When B2 PdCu in Pm-3m is calculated with r2SCAN, the crystallographic density Dx is 10.67 g/cm³, the formation energy ΔEcp relative to the most competing phases is -15 meV/atom, the cohesive energy of the solid is 4.12 eV/atom and the electronic DOS g(EF) is 0.55 per eV per atom.
We ran r2SCAN on KZn2O2 in I4/mmm and found that its crystallographic density Dx is 4.16 g/cm³, its formation energy ΔEcp relative to the most competing phases is 380 meV/atom, its cohesive energy of the solid is 2.95 eV/atom and its electronic DOS g(EF) is 0.14 per eV per atom.
We ran r2SCAN on ZrMoGe in Pnma (non-spin-polarized) and found that its crystallographic density Dx is 8.23 g/cm³, its cohesive energy of the solid is 5.72 eV/atom and its electronic DOS g(EF) is 0.398 per eV per atom.
We ran r2SCAN on Na11Ca2Sc2As3 in P-3m1 and found that its crystallographic density Dx is 1.72 g/cm³, its formation energy ΔEcp relative to the most competing phases is 55 meV/atom, its cohesive energy of the solid is 2.31 eV/atom and its electronic DOS g(EF) is 0.39 per eV per atom.